- YbNi2B2C (I4/mmm): r²SCAN mass density 8.50 g/cm³, decomposition energy ΔEd (compound minus competing phases) -45 meV/atom, cohesive energy (E_coh) 5.73 eV/atom, density of states at the Fermi level 0.45 per eV per atom
- CsPt4Al4 (I4/m, No. 87): r²SCAN mass density 9.30 g/cm³, decomposition energy ΔEd (compound minus competing phases) 208 meV/atom, cohesive energy (E_coh) 4.98 eV/atom, density of states at the Fermi level 0.38 per eV per atom
- Ba2Mo3ReP4 (P42/mcm, No. 132): GGA-PBE mass density 6.93 g/cm³, decomposition energy ΔEd (compound minus competing phases) 86 meV/atom, cohesive energy (E_coh) 5.08 eV/atom, density of states at the Fermi level 0.75 per eV per atom
- Ta2In2C (P-3m1, No. 164): r²SCAN mass density 11.56 g/cm³, cohesive energy (E_coh) 5.90 eV/atom, density of states at the Fermi level 0.586 per eV per atom
- CuAlSeS (Pmc21): r2SCAN+rVV10 mass density 4.26 g/cm³, decomposition energy ΔEd (compound minus competing phases) 26 meV/atom, cohesive energy (E_coh) 4.24 eV/atom
- Sr3CuAl5 (P-62m, No. 189): r²SCAN mass density 3.19 g/cm³, decomposition energy ΔEd (compound minus competing phases) 102 meV/atom, cohesive energy (E_coh) 3.23 eV/atom, density of states at the Fermi level 0.51 per eV per atom
- ZnSnF4 (P213, No. 198): r²SCAN mass density 4.64 g/cm³, decomposition energy ΔEd (compound minus competing phases) 70 meV/atom, cohesive energy (E_coh) 3.80 eV/atom
- MgInZr4N3 (P3m1, No. 156): r²SCAN mass density 6.38 g/cm³, decomposition energy ΔEd (compound minus competing phases) 72 meV/atom, cohesive energy (E_coh) 5.92 eV/atom, density of states at the Fermi level 0.55 per eV per atom
- Na3InCl6 (P21/c, No. 14): r2SCAN+rVV10 mass density 2.83 g/cm³, decomposition energy ΔEd (compound minus competing phases) -3 meV/atom, cohesive energy (E_coh) 3.27 eV/atom
- LuSI (R-3m, No. 166): r2SCAN+rVV10 mass density 6.23 g/cm³, decomposition energy ΔEd (compound minus competing phases) 56 meV/atom, cohesive energy (E_coh) 4.98 eV/atom; vs lab value: LuSI (hexagonal): density = 5.7 g/cm³ (X-ray density)
- CsCl-type OsAl: GGA-PBE mass density 13.12 g/cm³, decomposition energy ΔEd (compound minus competing phases) 37 meV/atom, cohesive energy (E_coh) 6.29 eV/atom, density of states at the Fermi level 0.67 per eV per atom; vs lab value: density = 13.288 g/cm³ (X-ray)
- KTlF2 (P21/c, No. 14): r2SCAN+rVV10 mass density 5.95 g/cm³, decomposition energy ΔEd (compound minus competing phases) 30 meV/atom, cohesive energy (E_coh) 3.66 eV/atom
- Pt7AuO16 (P-1, No. 2): r²SCAN mass density 11.59 g/cm³, decomposition energy ΔEd (compound minus competing phases) 43 meV/atom, cohesive energy (E_coh) 4.18 eV/atom
- ThRuSi (P4/nmm, No. 129): r²SCAN mass density 9.73 g/cm³, decomposition energy ΔEd (compound minus competing phases) 5 meV/atom, cohesive energy (E_coh) 6.48 eV/atom, density of states at the Fermi level 0.71 per eV per atom
- A15 Mo3Si (Pm-3n): r²SCAN mass density 9.00 g/cm³, decomposition energy ΔEd (compound minus competing phases) -63 meV/atom, cohesive energy (E_coh) 5.72 eV/atom, density of states at the Fermi level 0.44 per eV per atom; vs lab value: density = 8.968 g/cm³ (X-ray)
- Ba2ThN2 (P-3m1): r2SCAN+rVV10 mass density 6.86 g/cm³, cohesive energy (E_coh) 5.20 eV/atom, density of states at the Fermi level 0.375 per eV per atom